* Ho5Si3C in P63/mcm: r2SCAN volumetric mass density 7.87 g/cm³